CsTlIn2ICl3 [Cm] was studied in PET-MAD-S 1.6 (machine-learned potential), where its E_f equals -1.23 eV/atom.
MgCuF6 [C2/m] was studied in MS-PBEl (remark: doubtful: it includes the strain energy of another functional's geometry), where its E_f equals -1.76 eV/atom.
RbKP6 [I422] was studied in PBEsol, where its E_f equals 0.16 eV/atom.
Ba2IrRuIn4 [Amm2] was studied in r²SCAN, where its E_f equals -0.38 eV/atom.
AgSbO₂ [No. 28] was studied in TM (remark: doubtful: it includes the strain energy of another functional's geometry), where its E_f equals -0.88 eV/atom.
Ti₅Co [No. 123] was studied in PET-OMat-S (machine-learned potential), where its E_f equals -0.12 eV/atom.
Within PET-OMAD-S (machine-learned potential), NbV₅ [No. 65] is found to have an E_f of 0.03 eV/atom.
Fe3Zn [I4/mmm] was studied in RPA@PBEsol (remark: doubtful: it includes the strain energy of another functional's geometry), where its E_f equals 0.02 eV/atom.
Sr₂IrCd₂ [No. 12] was studied in PBEsol, where its E_f equals -0.22 eV/atom.
A sheet of TiSnSSe3 was studied in PET-OMat-S (machine-learned potential), where its E_f equals -0.71 eV/atom.
ZrHfGaC [No. 156] was studied in HSE06, where its E_f equals -0.87 eV/atom.
Within AM05, scandium digermanide [No. 63] (remark: doubtful: it includes the strain energy of another functional's geometry) is found to have an E_f of -0.63 eV/atom.
Within PET-OMat-S (machine-learned potential), W₂Hf₃C₅ [No. 166] is found to have an E_f of -0.54 eV/atom.
B2 MoW [No. 221] was studied in RPA@PBEsol (remark: doubtful: it includes the strain energy of another functional's geometry), where its E_f equals 0.00 eV/atom.
Within r²SCAN-L, Sn₃CdS₂Se₂ [No. 166] (remark: doubtful: it includes the strain energy of another functional's geometry) is found to have an E_f of -0.47 eV/atom.
Within r²SCAN, C38-type manganese aluminum germanide (remark: doubtful: it includes the strain energy of another functional's geometry) is found to have an E_f of -0.18 eV/atom.
Ti₃Pd₂PtIn₃ [No. 189] was studied in r²SCAN, where its E_f equals -0.54 eV/atom.
Mo₄IrPt₂Ni [No. 38] was studied in r²SCAN, where its E_f equals -0.11 eV/atom.
Within WC, K₆AsBi [No. 187] is found to have an E_f of -0.44 eV/atom.
SrRh₂SiGe [No. 107] was studied in SCAN (remark: doubtful: it includes the strain energy of another functional's geometry), where its E_f equals -0.96 eV/atom.
La₄Ru₃Cu [No. 25] was studied in r²SCAN, where its E_f equals -0.21 eV/atom.
Within HSE06, Hf7P3 [P63mc] is found to have an E_f of -0.91 eV/atom.
NbTa₂Fe₃ [No. 123] was studied in HSE06, where its E_f equals 0.09 eV/atom.
MgFePd₆ [No. 123] was studied in PBEsol, where its E_f equals -0.27 eV/atom.
Within PBEsol, VRe [No. 74] is found to have an E_f of -0.32 eV/atom.
Within r²SCAN, CaCu3Si2 [P6/mmm] is found to have an E_f of -0.21 eV/atom.
Within rSCAN, CsGaSe₂ [No. 15] (remark: doubtful: it includes the strain energy of another functional's geometry) is found to have an E_f of -1.15 eV/atom.
Ba2CdPb7 [P-4m2] was studied in PET-OMat-S (machine-learned potential), where its E_f equals -0.26 eV/atom.
Within OFR2, MgPdRuGe2 [I-4m2] (remark: doubtful: it includes the strain energy of another functional's geometry) is found to have an E_f of -0.28 eV/atom.
InGa₄Al₂P₇ [No. 160] was studied in optPBE-vdW (remark: doubtful: it includes the strain energy of another functional's geometry), where its E_f equals -0.46 eV/atom.
AlBNP [P3m1] was studied in r²SCAN+rVV10, where its E_f equals -0.39 eV/atom.
MnCu₂Ga [No. 123] was studied in MACE-MPA-0 (machine-learned potential) (remark: not the ground state), where its E_f equals -0.07 eV/atom.